Computed values

We ran rev-vdW-DF2 on the band of the Si-C stretch of CH3 bonded to Si (mixed with the wag of SiH2 bonded to C and Si; one mode per cell) at the reacting site before the step SiH2CH3* → SiH* + CH4(g) (at two bonded surface atoms (Si-SiH2CH3 and Si-H)) on otherwise H-covered Si(110) (1.3 nm² cell) and found that its average length of the stretching bonds is 1.887 Å.
We ran rev-vdW-DF2 on the band of the O-H stretch of hydrogen-bonded OH bonded to Ge (one mode per cell) at the reacting site after the step O-H* + Hf(NEtMe)4 → O-Hf(NEtMe)3* + HNEtMe on Ge(100)-2×1 saturated with one OH and one H per dimer (OH groups aligned on one side of the row) (1.3 nm² cell) (remark: the product may have lower forms) and found that its average length of the stretching bonds is 1.001 Å.
We ran r²SCAN+rVV10 on the band of the O-H stretch of weakly hydrogen-bonded OH bonded to Si (one mode per cell) at the reacting site before the step O-H* + Ru(EtCp)(dmpd) → O-Ru(EtCp)* + Hdmpd (dmpd = 2,4-dimethylpentadienyl) on α-cristobalite SiO2(101) with 4.9 single silanols per nm² (1.6 nm² cell) and found that its average length of the stretching bonds is 0.968 Å, its k∥ (Cartesian, interatomic, along the bond) is 47.1 eV/Å² and its HB length (H...O) is 2.30 Å.
When the band of the antisymmetric C-H stretch of CH3 bonded to N (the higher in wavenumber of 2 such; 4 modes per cell) at the reacting site after the step Hf(NEtMe)4 → Hf(NEtMe)3* + NEtMe* on clean β-Si₃N₄(0001) surface (1.5 nm² cell) is calculated with r²SCAN+rVV10 (remark: the product may have lower forms), the average length of the stretching bonds is 1.092 Å and the k∥ (Cartesian, interatomic, along the bond) is 30.1 eV/Å².
When the band of the Al-O stretch of OH bonded to Al (mixed with the motion of the slab's own bonds; 8 modes per cell) on AlN(0001) with a full mixed monolayer on the first-layer Al atoms (75% OH, 25% H₂O) (1.0 nm² cell) is calculated with rev-vdW-DF2 (remark: the slab has an unscreened polarization field), the average length of the stretching bonds is 1.778 Å.
We ran r²SCAN+rVV10 on the band of the O-H stretch of OH bonded to two Hf (one mode per cell) at the reacting site before the step O-HfCl3* + H2O → O-HfCl2(OH)* + HCl (earlier: HfCl4 binds at O-H and loses Cl as HCl) on hydroxylated m-HfO₂(1̄11) surface (OH coverage: 2.3 nm⁻² terminal, 2.3 nm⁻² bridging) (1.3 nm² cell) and found that its average length of the stretching bonds is 0.962 Å and its k∥ (Cartesian, interatomic, along the bond) is 48.8 eV/Å².
When the band of the O-H stretch of hydrogen-bonded OH bonded to two Al (one mode per cell) at the reacting site before the step O-H* + Hf(OMe)4 → O-Hf(OMe)3* + MeOH on surface-hydroxylated α-Al₂O₃(0001) with bridge-bonded OH at an areal density of 15.3 nm⁻² (1.4 nm² cell) is calculated with r²SCAN+rVV10, the average length of the stretching bonds is 0.973 Å, the k∥ (Cartesian, interatomic, along the bond) is 43.7 eV/Å² and the HB length (H...O) is 2.08 Å.
When the band of the antisymmetric C-H stretch of CH3 bonded to N (the higher in wavenumber of 2 such; 7 modes per cell) at the reacting site after the step Hf(NMe2)4 → Hf(NMe2)3* + NMe2* on uncovered (0001) face of ruthenium (1.0 nm² cell) is calculated with rev-vdW-DF2 (remark: the product may have lower forms), the average length of the stretching bonds is 1.106 Å.
When the band of the O-H stretch of OH bonded to two Zr (one mode per cell) at the reacting site before the step O-H* + SiMe3(NMe2) → O-SiMe3* + HNMe2 on ZrO₂(1̄11) (monoclinic, hydroxylated, 4.5 bridging OH/nm²) (1.3 nm² cell) is calculated with rev-vdW-DF2, the average length of the stretching bonds is 0.974 Å.
When the band of the O-H stretch of OH bonded to three Zn (3 modes per cell) at the reacting site before the step O-H* + MoO2Cl2 → O-MoO2Cl* + HCl on OH-terminated wurtzite ZnO(0001) (5.6 bridging OH nm⁻²) (1.1 nm² cell) is calculated with rev-vdW-DF2 (remark: the slab has an unscreened polarization field), the average length of the stretching bonds is 0.972 Å.